single Al adatom on free-standing pristine monolayer 1H-WSe2 under 2% biaxial tensile strain by HSE06+rVV10 on r²SCAN+rVV10 geometries (remark: the same calculation in r2SCAN+rVV10 missed its lab check; the saddle is unconfirmed) => energy relative to the free atom (at the transition state for passing through) 0.42 eV
Hf (single atom) / free-standing pristine 1L 1H-MoTe2 by HSE06+rVV10 on r²SCAN+rVV10 geometries (remark: the same calculation in r2SCAN+rVV10 missed its lab check; the top is a crossing of two electronic states) => energy relative to the free atom (at the transition state for passing through) -1.84 eV
isolated Mg atom on defective free-standing ML 1T-HfS2 (one V_S, upper S sublayer) by HSE06+rVV10 on r²SCAN+rVV10 geometries (remark: the same calculation in r2SCAN+rVV10 missed its lab check; may not be converged) => energy relative to the free atom (at the transition state for passing through) 1.51 eV, energy relative to an adatom on the pristine sheet (at the transition state for passing through) 2.70 eV
W (single atom) / free-standing pristine 1L 1H-MoSe2 by rev-vdW-DF2 on r²SCAN+rVV10 geometries (remark: the same calculation in r2SCAN+rVV10 missed its lab check; the top is a crossing of two electronic states) => energy relative to the free atom (at the transition state for passing through) -1.68 eV
one Ta atom on free-standing monolayer 1T-PtSe2 with two Se vacancies, one in each face and as close as they can be by HSE06+rVV10 on r²SCAN+rVV10 geometries (remark: the same calculation in r2SCAN+rVV10 missed its lab check; may not be converged) => energy relative to the free atom (at the transition state for passing through) -7.32 eV
Cs adatom on a free-standing 1H-TaS2 monolayer containing a single top-layer S vacancy by rev-vdW-DF2 (remark: the same calculation in r2SCAN+rVV10 missed its lab check) => energy relative to the free atom (at the transition state for passing through) 5.00 eV, energy relative to bulk Cs (at the transition state for passing through) 5.72 eV, energy relative to an adatom on the pristine sheet (at the transition state for passing through) 8.61 eV
one Co atom on suspended single-layer h-BN with a 21.8° tilt GB made of 5-7 rings, N-N bonded by RPBE on r²SCAN+rVV10 geometries (remark: the same calculation in r2SCAN+rVV10 missed its lab check; the highest hop lies on one face, not in the crossing) => energy relative to the free atom (at the transition state for passing through) 1.00 eV, energy relative to an adatom on the pristine sheet (at the transition state for passing through) 1.00 eV
single Mo atom on freestanding 1H-MoTe2 monolayer with an Te divacancy formed by removing the top and bottom Te atoms of one column by rev-vdW-DF2 on r²SCAN+rVV10 geometries (remark: the same calculation in r2SCAN+rVV10 missed its lab check; the top is a crossing of two electronic states) => energy relative to the free atom (at the transition state for passing through) -4.37 eV, energy relative to an adatom on the pristine sheet (at the transition state for passing through) -3.18 eV
one Nb atom on free-standing monolayer h-BN with a four-atom hole (one N and its three neighbours) whose 6 rim atoms are replaced by O by HSE06+rVV10 on r²SCAN+rVV10 geometries (remark: the same calculation in r2SCAN+rVV10 missed its lab check; the top is a crossing of two electronic states) => energy relative to the free atom (at the transition state for passing through) -0.43 eV, energy relative to an adatom on the pristine sheet (at the transition state for passing through) 0.49 eV
one Sn atom on free-standing monolayer 1T-SnS2 with one S vacancy in the upper face by RPBE on r²SCAN+rVV10 geometries (remark: the same calculation in r2SCAN+rVV10 missed its lab check) => energy relative to the free atom (at the transition state for passing through) -0.32 eV, energy relative to an adatom on the pristine sheet (at the transition state for passing through) 1.62 eV
one yttrium atom on an unsupported 1H-MoS2 monolayer with two neighbouring sulfur vacancies on the upper side by r²SCAN+rVV10 (remark: this method missed its lab check; the top is a crossing of two electronic states) => energy relative to the free atom (at the transition state for passing through) -1.11 eV, energy relative to bulk Y (at the transition state for passing through) 3.23 eV, energy relative to an adatom on the pristine sheet (at the transition state for passing through) 1.53 eV
isolated Li atom on defective free-standing ML 1T-HfS2 (one V_S, upper S sublayer) by HSE06+rVV10 on r²SCAN+rVV10 geometries (remark: the same calculation in r2SCAN+rVV10 missed its lab check) => energy relative to the free atom (at the transition state for passing through) -0.31 eV, energy relative to an adatom on the pristine sheet (at the transition state for passing through) 2.43 eV